DFT results

DFT (r2SCAN) gives Ca2Pd3PtGa4 (P-4m2) a resistivity times mean free path along worst axis of 22.1 ×10⁻¹⁶ Ω m².